DFT results

[GGA-PBE] Ga4Al3InP8 (Pm) (remark: doubtful: it includes the strain energy of another functional's geometry): ΔH_mix relative to GaAlP2 (Pm) and GaInP2 (Pm) = 3.641 meV/atom